Formula	System	Theory	Remark	Relative Gibbs energy of the post-reaction complex (25 °C, separated reactants as zero) [kJ/mol]
oxidation of the Ge–S bond in the GeS2 cluster model GeH2(OH)-SGeH3 by H2O2 in aqueous solution	3 further explicit waters, etchant at 1 mol/L, multistep oxidation	ωB97M-V/C-PCM//B3LYP-D4	this method missed its lab check	-160.9
aqueous cleavage of the Si-O bond of SiF2-O in the ring SiF2O(SiH2O)2 (a cluster model of strained SiO2) by water	3 further explicit waters, in pure water, associative path	PBE0-D3(BJ)/SMD//B3LYP-D4	this method missed its lab check	-5.1
aqueous cleavage of the Si-N bond of SiCl(OH)2-NHSiH3 (a cluster model of nitride with leftover Cl) by acid hydrolysis with H3O⁺	3 further explicit waters, etchant at 1 mol/L, associative path	ωB97M-V/SMD//B3LYP-D4	this method missed its lab check	-26.0
aqueous cleavage of the Ge-Ge bond of Ge(GeH3)(OH)2-GeH3 (a cluster model of germanium) by F⁻ with NH4⁺	3 further explicit waters, etchant at 1 mol/L, its parts already together, associative path	ωB97M-V/C-PCM//B3LYP-D4	this method missed its lab check	29.9
Si–Si bond rupture in aqueous medium with OH⁻ as the etching species (silicon represented by the cluster SiH2(OH)–SiF3)	3 further explicit waters, etchant at 1 mol/L, associative path	LC-ωPBE-D3(BJ)/SMD//B3LYP-D4	this method missed its lab check	-98.7
oxidation of the Ge–Si bond in the SiGe cluster model GeH(SiH3)(OH)-SiH3 by H2O2 in aqueous solution	3 further explicit waters, etchant at 1 mol/L, multistep oxidation	r2SCAN-D4/SMD//B3LYP-D4	this method missed its lab check	-425.2
oxidative attack of HO2⁻ on the Si–Si bond of the SiHF2–SiH3 cluster model of Si in water	3 further explicit waters, etchant at 1 mol/L, multistep oxidation	ωB97M-V/SMD//B3LYP-D4	this method missed its lab check	-606.6
aqueous cleavage of the Si-O bond of Si(OH)-O at a corner of the prism Si6O9, on the edge between its two triangles, whose other corners bear H (a cluster model of SiO2) by HF	3 further explicit waters, etchant at 1 mol/L, associative path	r2SCAN-D4/SMD//B3LYP-D4	this method missed its lab check	5.1
aqueous-phase silicon–oxygen bond scission by HF2⁻ in silicon oxynitride modeled as the Si(NH2)(OH)2-OSiH3 cluster	3 further explicit waters, etchant at 1 mol/L, associative path	ωB97M-V/C-PCM//B3LYP-D4	this method missed its lab check	-8.1
cleavage of the Si–H bond in the Si(OSiH3)3–H cluster model of native silicon oxide by H2F3⁻ in aqueous solution	3 further explicit waters, etchant at 1 mol/L, associative path	ωB97M-V/C-PCM//B3LYP-D4	this method missed its lab check	-75.6
aqueous cleavage of the Si-O bond of Si(OH)2-O in the ring Si(OH)2O(SiH2O)3 (a cluster model of SiO2) by HF	3 further explicit waters, etchant at 1 mol/L, associative path	LC-ωPBE-D3(BJ)/SMD//B3LYP-D4	this method missed its lab check	15.1
aqueous cleavage of the Si-O bond of Si(OH)2-O in the ring Si(OH)2O(SiH2O)4 (a cluster model of SiO2) by HF2⁻	3 further explicit waters, etchant at 1 mol/L, associative path	LC-ωPBE-D3(BJ)/SMD//B3LYP-D4	this method missed its lab check	14.0
Si–Si bond breaking by F⁻ attack on Si(OH)3-SiH3 in water (cluster model for Si)	3 further explicit waters, etchant at 1 mol/L, associative path	r2SCAN-D4/SMD//B3LYP-D4	this method missed its lab check	-87.1
wet-etch reaction in which liquid water breaks the Si-Si bond of silicon modeled as a SiF3-Si(SiH3)3 cluster	3 further explicit waters, in pure water, associative path	r2SCAN-D4/SMD//B3LYP-D4	this method missed its lab check	-81.8
OH⁻ attack on a Ge(OH)3-SnH3 cluster representing GeSn with Ge–Sn bond rupture in aqueous medium	3 further explicit waters, etchant at 1 mol/L, associative path	LC-ωPBE-D3(BJ)/SMD//B3LYP-D4	this method missed its lab check	16.1
the aqueous cleavage of the B-O bond of B(OH)2-OSi(OH)3 (a cluster model of borosilicate glass) by HF2⁻	3 further explicit waters, etchant at 1 mol/L, associative path	ωB97M-V/C-PCM//B3LYP-D4	this method missed its lab check	12.0
the aqueous cleavage of the Si-N bond of Si(NHSiH3)(NH2)2-NHSiH3 (a cluster model of silicon nitride) by water	3 further explicit waters, in pure water, associative path	LC-ωPBE-D3(BJ)/SMD//B3LYP-D4	this method missed its lab check	-33.8
aqueous cleavage of the Si-H bond of Si(OSiH3)3-H (a cluster model of silicon's native oxide) by OH⁻ with N(CH3)4⁺	3 further explicit waters, etchant at 1 mol/L, its parts already together, associative path	LC-ωPBE-D3(BJ)/SMD//B3LYP-D4	this method missed its lab check	-97.8
aqueous cleavage of the Si-N bond of Si(SiH3)(NH2)2-NHSiH3 (a cluster model of silicon-rich nitride) by H3PO4	3 further explicit waters, etchant at 1 mol/L, associative path	ωB97M-V/C-PCM//B3LYP-D4	this method missed its lab check	-19.3
aqueous cleavage of the Si-Si bond of SiH(NH2)2-SiH3 (a cluster model of silicon-rich nitride) by OH⁻	3 further explicit waters, etchant at 1 mol/L, associative path	ωB97M-V/SMD//B3LYP-D4	this method missed its lab check	-103.7
NH2O⁻ attack on a Si(OH)F2-OSiH3 cluster representing SiO2 with Si–O bond rupture in aqueous medium	3 further explicit waters, etchant at 1 mol/L, associative path	PBE0-D3(BJ)/SMD//B3LYP-D4	this method missed its lab check	-31.8
hydrolytic Si–O bond cleavage in the tin silicate cluster Si(OH)3-OSn(OH)3 with aqueous H3O⁺ as the acid	3 further explicit waters, etchant at 1 mol/L, associative path	ωB97M-V/C-PCM//B3LYP-D4	this method missed its lab check; includes the metal's uptake of water; the metal may hold too few waters; forms with a further bridge, which can be much lower, were left out	-26.3
Si–O bond cleavage in Si(OH)2F-OSi(OH)3 (a cluster model of SiO2) by HF in aqueous solution	3 further explicit waters, etchant at 1 mol/L, associative path	ωB97M-V/SMD//B3LYP-D4	this method missed its lab check	14.7
H3PO4-facilitated splitting of the Si–N linkage of Si(NHSiH3)3-NH2 (a molecular model of silicon nitride) by water in aqueous media	3 further explicit waters, etchant at 1 mol/L, associative path	LC-ωPBE-D3(BJ)/SMD//B3LYP-D4	this method missed its lab check	-68.2
Ge–Sn bond cleavage in GeH2(OH)-SnH3 (a cluster model of GeSn) by HF in aqueous solution	3 further explicit waters, etchant at 1 mol/L, associative path	ωB97M-V/C-PCM//B3LYP-D4	this method missed its lab check	16.5
aqueous cleavage of the Si-H bond of Si(SiH3)(NH2)(OH)-H (a cluster model of silicon with nitrogen) by HF2⁻	3 further explicit waters, etchant at 1 mol/L, associative path	PBE0-D3(BJ)/SMD//B3LYP-D4	this method missed its lab check	-88.4
Si–Si bond breaking by F⁻ attack on SiH2(OH)-SiH2SiH3 in water (cluster model for Si)	3 further explicit waters, etchant at 1 mol/L, associative path	ωB97M-V/C-PCM//B3LYP-D4	this method missed its lab check	-67.5
Si–O bond-breaking reaction in the etching of SiO2 by aqueous HF2⁻ with NH4⁺, modeled by the SiF3-OSiH3 cluster	3 further explicit waters, etchant at 1 mol/L, its parts already together, associative path	r2SCAN-D4/SMD//B3LYP-D4	this method missed its lab check	-40.9
aqueous cleavage of the Si-O bond of Si(OH)3-OAl(OH)3⁻ (a cluster model of a silicate of Al) by H3PO4	3 further explicit waters, etchant at 1 mol/L, associative path	LC-ωPBE-D3(BJ)/SMD//B3LYP-D4	this method missed its lab check; includes the metal's uptake of water; the metal may hold too few waters; forms with a further bridge, which can be much lower, were left out	-6.0
the aqueous cleavage of the Si-Si bond of Si(OH)3-SiH3 (a cluster model of silicon) by HO2⁻ (keeping its O-O bond)	3 further explicit waters, etchant at 1 mol/L, associative path	LC-ωPBE-D3(BJ)/SMD//B3LYP-D4	this method missed its lab check	-82.5
HF2⁻ attack on a SiH(GeH3)F-GeH3 cluster representing SiGe with Si–Ge bond rupture in aqueous medium	3 further explicit waters, etchant at 1 mol/L, associative path	ωB97M-V/SMD//B3LYP-D4	this method missed its lab check	-99.1
Si(GeH3)(OH)2–GeH3 + H2O (aqueous Si–Ge cleavage assisted by H3PO4, SiGe cluster model)	3 further explicit waters, etchant at 1 mol/L, associative path	ωB97M-V/C-PCM//B3LYP-D4	this method missed its lab check	-78.8